DFT results

gamma-TeO₂ (P2₁2₁2₁), sheared by +6.75% between the [010] and [100] axes / LDA / computed band gap 2.9 eV; vs expt.: unstrained TeO2 (amorphous): optical gap 3.79 eV (bulk glass)
Ba₂MgWO₆ (P4/mmm), P4/mmm-ordered, unlike-pair fraction 33% / PBEsol / computed band gap 0.0 eV
Zr₂V₄TaMoGe₄ (I4mm) / N12 / computed band gap 0.0 eV
CdHg₄Se₂Te₃ (C2/m), pressurized to 1.5 GPa / HSEsol / computed band gap 0.0 eV
YIn₅AlN₇ (R3m) / HSE06 / computed band gap 1.7 eV
PbNiC₂O₆ (R3̄m) / M05-2X (remark: doubtful: the k-points may have missed a band edge, or a crossing of bands) / computed band gap 7.6 eV
IrCo₅Ag₂ (Amm2), uniaxially strained by -1% along [001] / PBEsol+DMFT / computed band gap 0.0 eV
CaLa₂O₄ (Fd3̄m) / r2SCAN / computed band gap 4.3 eV